DFT results

[PBE+D3(BJ)] WMoO₄ (space group #187), neutral V_Mo center, 24-atom simulation cell (remark: doubtful): net spin moment of the cell = 0.123 μB, largest spin moment on one atom = 0.017 μB
[r²SCAN] Zr4TiC5 (space group C2/m), (100) surface, 4.7 Å film (remark: doubtful: it includes the strain energy of another functional's geometry): surface energy = 4.04 J/m2
[GGA-PBEsol] MgAg₃ (space group #139), (100) facet, slab thickness = 8.2 Å: surface energy = 1.11 J/m2
[GGA-PBEsol] Mo3Ir (space group Pm-3n), Au substituting for Ir, 1 in 8: density of states within about 0.4 eV of the Fermi level = 1.051 states/eV per atom
[PBEsol+D3(BJ)] Zn₄Si₃GeN₈ (space group #1), O_N center (site 6 of 8), substituted fraction x = 1/16 (remark: doubtful: it includes the strain energy of another functional's geometry): substitution energy = 0.56 eV
[HSE06@PBE] SnGeO4 (space group Pmn21), (010) surface, 9.3 Å film: calculated band gap = 3.00 eV
[HSE06@PBE] B₂AsSb (space group #160): calculated smallest direct gap = 1.985 eV
[LDA] spinel ZnIn2O4 (space group Fd-3m): longitudinal speed of sound in a polycrystal = 6.007 km/s, transverse speed of sound in a polycrystal = 3.041 km/s, elastic Debye temperature = 440.0 K
[GGA-PBEsol] HfNbN₂ (space group #156): lattice constant a = 3.021 Å, lattice constant c = 5.492 Å
[rev-vdW-DF2] WMoO6 (space group Pmn21), sheet, 1 layer (remark: doubtful): ionization potential = 9.00 eV
[GGA-PBE] VSiC₂ (space group #160), (11-20) facet, slab thickness = 4.6 Å: work function = 4.60 eV
[GGA-PBE] Ru (space group Fm-3m), (111) surface, 4.3 Å film: work function = 5.10 eV [observed: Ru (hcp, P63/mmc): work function 4.52 eV (photoelectric)]
[optB88-vdW] δ′-NbN (space group #194), (10-10) facet, slab thickness = 10.3 Å (remark: doubtful: it includes the strain energy of another functional's geometry): surface energy = 2.50 J/m2
[GGA-PBEsol] tetragonal Pt₂Si, (100) facet, slab thickness = 7.9 Å: surface energy = 1.86 J/m2
[HSE] Ru2GeSi (space group P21), (001) surface, 4.8 Å film: work function = 4.80 eV
[PBE+D3(BJ)] In₂Al₅Ga₃Sb₁₀ (space group #6) (remark: doubtful: the gap is so narrow that the bands may be inverted): electron effective mass = 0.13 m_e